DFT results

| Formula | Space group | Case | Method | V/N [Å3/atom] |
|---|---|---|---|---|
| Sn2GePb5 | Cmm2 | +2% biaxial strain in the (001) plane | AM05 | 38 |
| Ca3Sc2O6 | I4/mmm | at 6 GPa | LDA | 13 |